Simulation summary

| formula | space group | system | functional | result |
|---|---|---|---|---|
| monoclinic zinc metastannate (ZnSnO3) | C2/m, No. 12 | (100) face, t_film = 18.9 Å | LAK | valence band maximum below the vacuum level 6.37 eV |
| bcc indium | - | - | r2SCAN | DOS within ~0.2 eV of E_F 0.451 states/eV per atom; average band velocity magnitude at E_F 15.56 10⁵ m/s |